Calculated properties

compound  space group  method  high-frequency dielectric constant  optical refractive index  double refraction  sub-bandgap reflectance  high-frequency polarizability α∞ [Å³ per formula unit]
orthorhombic Al1 Bi1 Se3  Ama2, #40  hybrid DFT (HSE06)  7.46  2.73  0.506  0.215  23.8